4H-SiC (P63mc), Cl on C's site next to interstitial F, 4H polytype, charge +1, spin 1/2, on the hexagonal site of C, about C1 symmetry, nucleus: Si with 4 C at 1.87 to 1.90 Å, 3.15 Å from the atom with the most spin; HSE (remark: the isotropic part lacks core polarization); ²⁹Si principal hyperfine coupling constant (smallest in magnitude) -22.6 MHz; middle principal silicon-29 HFC value by magnitude -22.8 MHz; largest-magnitude principal value of the ²⁹Si hyperfine tensor -26.3 MHz